According to PBE+D3(BJ), ordered In0.5Ga0.25Al0.25Sb (space group P3m1, #156) (biaxially strained by -3.6% in the (11-20) plane) has a volume of 30.9 Å³ per atom.